First-principles data

orthorhombic Br2ClRb (Pnma)
functional: r2SCAN+rVV10 with independent particles and HSE06's gap, at long wavelengths
long-wave birefringence by independent particles: 0.663
long-wave refractive index by independent particles: 2.02

triclinic F12Hg6OSb2 (P1)
functional: r2SCAN with independent particles and HSE06's gap, at long wavelengths
long-wave birefringence by independent particles: 0.248
long-wave refractive index by independent particles: 1.87

triclinic F4Hg2OTa (P-1)
functional: r2SCAN+rVV10 with independent particles and HSE06's gap, at long wavelengths
long-wave birefringence by independent particles: 1.072
long-wave refractive index by independent particles: 2.32

triclinic Cl4F4Si3 (P1)
functional: r2SCAN+rVV10 with independent particles and HSE06's gap, at long wavelengths
long-wave birefringence by independent particles: 0.104
long-wave refractive index by independent particles: 1.69

triclinic BF5In2 (P-1)
functional: r2SCAN with independent particles and HSE06's gap, at long wavelengths
long-wave birefringence by independent particles: 0.090
long-wave refractive index by independent particles: 1.86

orthorhombic CdLi4P2 (Pmm2)
functional: r2SCAN+rVV10 with independent particles and r2SCAN+rVV10's gap, at long wavelengths
long-wave birefringence by independent particles: 0.052
long-wave refractive index by independent particles: 2.92

orthorhombic AuKS (Cmcm)
functional: r2SCAN+rVV10 with independent particles and HSE06's gap, at long wavelengths
long-wave birefringence by independent particles: 0.400
long-wave refractive index by independent particles: 2.21

rhombohedral GeO3Ti (R-3)
functional: r2SCAN with independent particles and HSE06's gap, at long wavelengths
long-wave birefringence by independent particles: 0.176
long-wave refractive index by independent particles: 2.25

vacancy-ordered double perovskite cesium hexaiodotellurate(IV)
functional: r2SCAN+rVV10 with independent particles and r2SCAN+rVV10's gap, at long wavelengths
long-wave birefringence by independent particles: 0.000
long-wave refractive index by independent particles: 2.61

RbNaO (P4/nmm)
functional: r2SCAN+rVV10 with independent particles and HSE06's gap, at long wavelengths
long-wave birefringence by independent particles: 0.024
long-wave refractive index by independent particles: 1.74

Ge2TeSe (R3m)
functional: r2SCAN with independent particles and G0W0's gap, at long wavelengths
long-wave birefringence by independent particles: 1.004
long-wave refractive index by independent particles: 4.32

HfSiTe4 (Cmc21)
functional: r2SCAN+rVV10 with independent particles and r2SCAN+rVV10's gap, at long wavelengths
long-wave birefringence by independent particles: 0.553
long-wave refractive index by independent particles: 3.74

monoclinic F12Hg3Rb2Sn2 (C2/m)
functional: r2SCAN+rVV10 with independent particles and HSE06's gap, at long wavelengths
long-wave birefringence by independent particles: 0.368
long-wave refractive index by independent particles: 1.76

monoclinic Cs2Ge2Se5 (C2/c)
functional: r2SCAN+rVV10 with independent particles and HSE06's gap, at long wavelengths
long-wave birefringence by independent particles: 0.032
long-wave refractive index by independent particles: 2.21

K2O2 (Cmce)
functional: r2SCAN with independent particles and HSE06's gap, at long wavelengths
long-wave birefringence by independent particles: 0.106
long-wave refractive index by independent particles: 1.57

monoclinic Ba3CaMoO7 (P2/m)
functional: r2SCAN with independent particles and HSE06's gap, at long wavelengths
long-wave birefringence by independent particles: 0.022
long-wave refractive index by independent particles: 2.10